Computed values

When interstitial Si near the interface of SiO2 on Si(001) (model 3) (1.0 Å into the amorphous SiO2 from interface 1, bonded to 3 O at charge +2, bonded to 1 H + 3 Si at charge 0) is calculated with hybrid DFT (HSE06) (remark: one site in one model; one charge is only metastable; includes a wider rearrangement of the stack; the defect moves or rebonds away from this site; this method missed its lab check), the E(+2/0) − EV, with EV of Si is -0.72 eV, the separation of the Si conduction-band bottom from the +2/0 charge-state transition level, E_CBM − ε is 1.84 eV, the (+2/0) charge transition level above the a-SiO2 VBM is 2.77 eV, the (+2/0) charge transition level below the CBM of amorphous SiO2 is 4.70 eV, the E(+1/0) − EV, with EV of Si is -1.26 eV and the separation of the Si conduction-band bottom from the +1/0 charge-state transition level, E_CBM − ε is 2.38 eV. We ran DFT (r2SCAN) on an O atom (bonded to 2 In, 1 Ga and 1 Zn; to 2 Ga and 1 Zn without the defect; 2.53 Å from the defect) at interstitial H (charge -1; as H on metal; nearest metals Ga at 1.6 Å, Zn at 1.8 Å, Ga at 3.1 Å, In at 3.2 Å and Ga at 3.3 Å) in amorphous mixed oxide of indium, gallium and zinc in the atomic proportions 1:3:2 (remark: such values missed their lab check; a learned potential made the glass; usually not the lowest form at this charge) and found that its oxygen-17 quadrupolar coupling C_Q is 2.67 MHz and its electric-field-gradient (EFG) asymmetry η is 0.30. When Mg-Ti co-doped wurtzite GaN with 8.33% Mg and 8.33% Ti on the cation sites ((0001) film under +2% biaxial strain, one quasirandom Ga40Mg4Ti4N48 supercell, lowest of the unconstrained polarization-reversal paths found, 48 f.u. reversed) is calculated with DFT (r2SCAN) (remark: not checked against measurements), the energy barrier for polarization reversal is 88.4 meV per formula unit. When an ordered monolayer of the phosphonic acid C12H27O3P (R-PO(OH)2 → RPO3* + H2, R = dodecyl) on pristine Ni(111) (3.85 × 10¹⁴ molecules/cm², 1 per cell) is calculated with rev-vdW-DF2 (remark: this kind of calculation missed its lab check), the ML thickness (top atom of uncoated substrate to top atom of film, leaving out H) is 13.6 angstrom. When a substitutional P impurity at the Si site adjacent to a substitutional B impurity at the C site in 3C-silicon carbide (3C polytype, charge +1, spin 1/2, about Cs symmetry, nucleus: B with 1 P at 1.86 Å and 3 Si at 1.95 to 2.02 Å, part of the defect and with the most spin) is calculated with PBEsol on HSE06 geometries (remark: probably depends on the cell's size), the isotropic hyperfine parameter a for ¹¹B is 8.35 MHz, the ¹¹B anisotropic hyperfine constant b (A∥ = a + 2b) is 14.6 MHz, the nuclear quadrupole coupling constant of ¹¹B is 1.01 MHz and the spin-up minus spin-down electron count in the atom's Voronoi cell is 0.212 electrons. When a substitutional Re impurity at the Zr site in PZT 50/50 (Pb2ZrTiO6) (R3m) is calculated with DD-RSH-CAM (remark: spin-orbit coupling matters here, and is left out; less sure for a partly filled d or f shell), the E(+3/+2) - E_VBM is 1.97 eV, the E_CBM - E(+3/+2) is 2.44 eV, the E(+2/0) - E_VBM is 2.24 eV, the E_CBM - E(+2/0) is 2.18 eV, the E(0/-1) - E_VBM is 3.35 eV and the E_CBM - E(0/-1) is 1.07 eV. We ran DFT (r2SCAN) on a substitutional Si impurity at the Al site adjacent to a substitutional Ca impurity at the Al site in aluminum nitride (AlN) (net charge 0 e) (remark: such values missed their lab check) and found that its initial-state ΔBE(N 1s) vs. defect-free crystal (single atom at r = 3.4 Å from defect center) is 0.29 eV and its initial-state ΔBE(N 1s) vs. defect-free crystal (single atom at r = 3.6 Å from defect center) is -1.10 eV. We ran hybrid DFT (HSE06) on Ir on Al's site in Al2SbAs (P-4m2) (an ordered alloy, with the pure elements as reservoirs) (remark: a hybrid suits this metal reservoir poorly; not checked against measurements) and found that its energy of defect formation with the Fermi level at the gap centre is 2.06 eV, its thermodynamically stable charge state at EF = E_VBM + Eg/2 is 0.00 e, its E_f(q = +1, EF = E_VBM) is 1.79 eV, its E_f(q = 0, EF = E_VBM) is 2.06 eV and its E_f(q = -1, EF = E_VBM) is 3.23 eV. We ran DLPNO-CCSD(T)/CBS//B3LYP-D4 plus ωB97M-V/SMD solvation on the transformation of H3PO4 + Si(OH)2(OSiH3)(CH2CH2CF3) into Si(OH)2(CH2CH2CF3)(OP(O)(OH)2) + SiH3(OH) with H2O as the solvent (pure water as a continuum only, non-dissociated solutes at 1 mol/L) (remark: checked against only a few measurements) and found that its Gibbs free energy of reaction at 25 °C is 11.6 kJ mol⁻¹. We ran spin-polarized r2SCAN+rVV10 on geometries relaxed without spin on a zero-bias junction of FE Hf0.5Zr0.5O2(001) (Pca2_1) with Ti-terminated TiB2(0001) on both sides (monodomain ordered-alloy ferroelectric 8 cation layers thick, AlB2-type TiB2 constrained to its in-plane lattice, abrupt interfaces, polarization with respect to Fm-3m fluorite) (remark: the same calculation in HSE06 missed its lab check; a band edge is near the Fermi level in r2SCAN+rVV10, so carriers may spill into the film; electrons in the film probably pin an interface's barrier) and found that its EC − EF at the interface that the polarisation points towards is 0.11 eV. When Ni at an interstitial site in wurtzite beryllium oxide (P6_3mc) (in the energetically most favorable arrangement on its migration route) is calculated with DFT (PBEsol) (remark: a rival form or path lies close; not checked against measurements), the relaxation volume in charge state 0 is 16.9 Å³. We ran DFT (r2SCAN) on an O atom (bonded to 1 In and 3 Zn; 3.92 Å from the defect) at an O vacancy holding two H (charge +2; as one H on metal and a hydroxyl; the missing O was bonded to 4 Zn; nearest metals Zn at 1.9 Å, Zn at 1.9 Å, Zn at 2.0 Å, Zn at 2.0 Å and Ga at 3.6 Å) in amorphous mixed oxide of indium, gallium and zinc in the atomic proportions 5:1:6 (remark: such values missed their lab check; a learned potential made the glass) and found that its oxygen-17 quadrupolar coupling C_Q is -2.17 MHz and its electric-field-gradient (EFG) asymmetry η is 0.86.